Calculated properties

Task: estimate the rev-vdW-DF2 result for the reaction Ni(Me-amd)* → Ni* + Me-amd* on Si-terminated NiSi2(111) precovered with 15.6 Ni per nm² (1.15 nm² cell, Me-amd: N,N'-dimethylacetamidinate) (remark: this method missed its lab check on clean surfaces' barriers; the saddle has no imaginary mode on a rigid slab; the clean surface was searched harder than the layer).
Answer: coverage-induced shift of the transition-state energy from its clean-surface value, both relative to the gas phase 0.30 eV

Q: What does a collision-limit estimate on CCSD(T)//PBE0-D3(BJ) with Lindemann falloff give for the gas-phase reaction NiO → Ni + O (remark: not checked against measurements; a large T1 diagnostic; the program warned about an electronic state; a ground state's spin is unsure)?
A: The log10 of the upper-bound rate coefficient in s⁻¹ (300 °C, 100 Pa N2 buffer gas) is -28.1.

Q: What does HSE06 give for the point defect Cd(Al) in wurtzite AlN (charge 0, spin 1/2, about C3v symmetry, nucleus: N with 4 Al at 1.91 to 1.92 Å, 5.22 Å from the atom with the most spin)?
A: The a_iso(¹⁴N) is 2.30 MHz, the ¹⁴N anisotropic hyperfine constant b (A∥ = a + 2b) is 0.71 MHz, the ¹⁴N quadrupole coupling constant e²qQ/h is 0.17 MHz, the asymmetry of the EFG tensor is 0.00, the integrated spin magnetization in the atom's Voronoi volume is 0.013 electrons and the s contribution to the site's PAW-sphere spin magnetisation is 0.001 electrons.

Q: What does PBEsol give for the band of the O-H stretch of hydrogen-bonded OH bonded to Si (one mode per cell) at the reacting site after the step O-HfCl3* + H2O2 → O-HfCl2(OOH)* + HCl (earlier: HfCl4 binds at O-H and loses Cl as HCl) on Q³ α-cristobalite SiO2(101) surface (4.9 SiOH nm⁻²) (slab model with a cell area of 1.6 nm²) (remark: the product may have lower forms)?
A: The average length of the bonds undergoing the stretching vibration is 0.998 Å.

Q: What does rev-vdW-DF2 give for a single Ag adatom on clean RuAl(110) (remark: the same calculation in r2SCAN+rVV10 missed its lab check on metal adatoms)?
A: The Eb of the adatom relative to the free atom (negative = bound) is -2.557 eV.

Q: What does r2SCAN+rVV10//rev-vdW-DF2 give for SiH3SiH2 adsorbed on Si-terminated tetragonal MoSi2(112) precovered with 1.8 C6H6 per nm² (1.65 nm² cell) (remark: the same calculation in rev-vdW-DF2 missed its lab check on clean surfaces)?
A: The formation energy w.r.t. SiH4(g) + H2(g) is -0.74 eV.

Q: What does RPBE give for an isolated Ru adatom at the B-type step (triangular microfacet) on Hf(0001) (remark: the adatom is metastable, as it's lower once it enters or rearranges the surface)?
A: The step attachment energy at the ascending step edge, relative to the terrace (negative if bound to the step) is -0.747 eV.

Q: What does HSE06 ΔSCF on r2SCAN geometries give for a V(Sc)-N(O) pair in bixbyite Sc2O3 (charge +2, on the Sc site with 6 O at 2.08 to 2.16 Å, atom: Sc with 5 O at 2.01 to 2.11 Å, 2.3 Å from the defect) (remark: such values missed their lab check, which had only other elements)?
A: The ΔEB(Sc 2p) relative to the same site in the perfect lattice is 0.53 eV and the Sc 2p binding energy minus its site-averaged value in the defect-free lattice is 0.50 eV.

Task: estimate the RPBE result for B substituting for Si at the coincidence interface of tetragonal WSi2(110) with Si-terminated 3C-SiC(111) (A = 0.71 nm² per solute, coincidence lattice of 4:9 surface meshes, azimuthal rotation 0.2°, SiC strained by -1.7% and -2.5%) (remark: not checked against measurements; an idealized interface, with no sites tried inside the SiC).
Answer: E_seg,min (from a substitutional site in bulk WSi2, negative if bound) 0.17 eV

Task: estimate the rev-vdW-DF2 result for CH3 on Cp-covered CoSi(100) (mixed Co/Si termination, initially 1.9 Cp ligands per nm²) (periodic surface cell of 1.56 square nanometres).
Answer: net Bader charge of the adsorbate -0.65 e, ΔWF on adsorption -0.07 eV and highest harmonic vibrational frequency of the adsorbate 3047 cm-1

Q: What does HSE06 give for the point defect La(Zr) in HfZrO4 [Pc, #7] (spin-polarized, total moment 1 μB at charge state 0 and 0 μB at charge state -1) (remark: the same atoms are lower as another defect; such energies were too low in their lab check)?
A: The vertical emission energy for radiative electron capture at charge state 0 is 3.30 eV.

Q: What does r2SCAN with half a core hole give for an O atom (neighbours In at 2.04 Å (which has 5 O), In at 2.12 Å (5 O), In at 2.27 Å (6 O); 3.03 Å from the defect) at an O vacancy (charge +2; the missing O was bonded to 4 In; nearest metals In at 2.6 Å, In at 2.7 Å, In at 2.7 Å, In at 2.8 Å and Zn at 3.4 Å) in In-Zn-O in the amorphous phase (In:Zn at. ratio 1:1) (remark: such values missed their lab check; a learned potential made the glass; includes a lasting rearrangement of the glass)?
A: The defect-induced shift of the same atom's O K-edge onset is 0.10 eV and the E_centroid(with defect) − E_centroid(without defect) for the same atom's O K-edge absorption is -0.07 eV.

Q: What does optB88-vdW//rev-vdW-DF2 give for the reaction Ti(CH3)2Cp2* → Ti(cyclo[CCHCHCHCH])(CH3)2(Cp)* + H* on Si-terminated C54-TiSi2(111) precovered with 8.8 Cl per nm² (1.82 nm² cell) (remark: the same calculation in rev-vdW-DF2 missed its lab check on clean surfaces' barriers; the surface itself rearranges; the layer rearranges into a lower form than its reference; the barrier may be far too high, as the path may not begin at the reactant's lowest pose; counts from the reactant's rearranged layer; the top may be too high, as its layer is in a higher form than the reactant's; may include a further rebuilding of the surface)?
A: The transition-state energy relative to the adsorbed reactant is 2.88 eV.

Q: What does r2SCAN-D4//ωB97X-D3(BJ) give for the gas-phase dissociation SbCl2(NEt2) → SbCl2 + NEt2 (remark: not checked against measurements)?
A: The D_0 is 2.15 eV.

Task: estimate the B3LYP-D4/C-PCM result for the second transition state in the aqueous cleavage of the Si-O bond of Si(OH)2-O in the ring Si(OH)2O(SiH2O)3 (a cluster model of SiO2) by H2F3⁻ (3 further explicit waters, etchant at 1 mol/L, associative path; at this point: Si-O breaks and H transfer).
Answer: length of the Si–O bond to the leaving group 1.960 Å and absolute value of the imaginary frequency 548 cm-1

Q: What does LAK ΔSCF on r2SCAN geometries give for an O atom (neighbours Ga at 1.88 Å (which has 4 O), In at 2.05 Å (4 O), In at 2.13 Å (5 O)) in In-Ga-O in the amorphous phase (In:Ga at. ratio 1:1) (quenched structure 7, no defects) (remark: not checked against measurements; a learned potential made the glass)?
A: The O 1s BE shift vs. mean O BE of the defect-free film is 0.55 eV.

Task: estimate the HSE06 result for an Y(Zr)-C(O) pair in monoclinic ZrO2 (charge 0, spin 1/2, on the O site with 3 Zr at a mean 2.09 Å, about C1 symmetry, nucleus: Zr with 7 O at 2.07 to 2.26 Å, 3.12 Å from the atom with the most spin).
Answer: quadrupolar coupling constant of ⁹¹Zr -40.3 MHz, asymmetry of the EFG tensor 0.33, integrated spin magnetization in the atom's Voronoi volume 0.008 electrons, s contribution to the site's PAW-sphere spin magnetisation 0.002 electrons and d contribution to the site's PAW-sphere spin magnetisation 0.006 electrons

Task: estimate the r2SCAN+rVV10 result for one CH4 molecule in a-GeSe2 (single-cell bottleneck, center-to-nearest-atom distance 2.5 Å in the pristine glass, closest approach 2.51 Å between H and Se, evaluated at the transition state) (remark: a learned potential made the glass).
Answer: QTAIM charge of the molecule -0.03 e, longest intramolecular bond length 1.090 Å, max. atomic displ. (host atoms) 0.78 Å and strain energy of the glass network 0.58 eV

Task: estimate the ωB97X-D3(BJ) result for gas-phase abstraction from Ga(C2H5)3 by atomic oxygen to form Ga(CH3CH)(C2H5)2 and OH.
Answer: ΔS of reaction at 1 bar and 298 K 33.3 J/(mol K) and zero-point energy difference (products minus reactants) -11.4 kJ/mol

Q: What does HSE06 give for an N dangling bond (backed by two Si) with Se in place of the N near the interface of SiO2 on Si3N4 (d_int = 4.4 Å (in a-Si3N4, from interface #1)) (remark: one site in one model)?
A: The net spin moment, q = 0 is 0.00 μ_B, the nearest-neighbour distance of the Se atom (Se–Si), q = 0 is 2.229 Å and the IAO-based partial atomic charge on Se at total charge 0 is -0.33 e.

Task: estimate the HSE06 result for an O vacancy with added N near the interface of amorphous HfO2 on amorphous InGa3Zn2O8 (2.5 Å into the amorphous InGa3Zn2O8 from interface 1) (remark: one site in one model; shallow levels aren't counted; includes a wider rearrangement of the stack; a more oxidized form may be more stable; its depth differs with its charge).
Answer: stable defect charge at EF − EV = 0, with EV that of a-InGa3Zn2O8 5 e

Q: What does ωB97X-D3(BJ) give for the Al(C2H5)Cl2 + HCl → AlCl3 + C2H6 protolysis transition state in the gas phase (on the singlet potential energy surface)?
A: The length of the forming H–C bond is 1.65 Å and the Mayer bond order of the developing hydrogen–carbon bond is 0.18.

Task: estimate the r2SCAN with a full core hole result for an O atom (neighbours Zn at 1.85 Å (which has 3 O), Ga at 1.96 Å (5 O), Zn at 1.98 Å (4 O), Zn at 2.10 Å (4 O); 3.27 Å from the defect) at an O vacancy (charge 0; the missing O was bonded to 4 Zn; nearest metals Zn at 1.6 Å, Zn at 1.8 Å, Zn at 1.9 Å, Zn at 2.6 Å and Ga at 3.5 Å) in a-InGaZnO (In:Ga:Zn = 1:3:6) (spectral broadening 1 eV, measured ZnO peak used as the energy calibration standard) (remark: not checked against measurements; a learned potential made the glass).
Answer: O K-edge XANES peak height (absolute cross section, peak 1 of 3) 0.81 Mb, oxygen K-edge photoabsorption cross section at peak 2 of 3 0.93 Mb and O K-edge absorption cross section at the 3rd of 3 peaks 0.58 Mb

Task: estimate the r2SCAN result for (0001) cleavage through a layer of substitutional Co on Ru sites in Ru [P63/mmc, #194] (Co coverage of the plane 15.79 atoms nm⁻² or 1 per primitive 1×1 cell, no net cell charge, cleavage through a 2.13 Å interlayer gap).
Answer: tensile stress across the cleavage plane when rigidly opened by 0.25 Å 24.3 GPa, tensile stress across the cleavage plane when rigidly opened by 0.45 Å 31.1 GPa, tensile stress across the cleavage plane when rigidly opened by 0.65 Å 32.6 GPa, tensile stress across the cleavage plane when rigidly opened by 0.9 Å 29.5 GPa, tensile stress across the cleavage plane when rigidly opened by 1.4 Å 17.1 GPa and tensile stress across the cleavage plane when rigidly opened by 2.2 Å 6.38 GPa